Compound; Space group; Case; Theory; Remark; Classical barrier to hole trapping by the defect in charge state -1, from configuration-coordinate curves [eV]
monoclinic HfO2; P21/c; vacancy of Hf next to interstitial H, net spin 1 μB at charge 0 and 0 μB at charge -1; HISS; "the host also self-traps holes; from an extrapolated curve; such barriers missed their lab check, and real ones can be far lower"; 0.06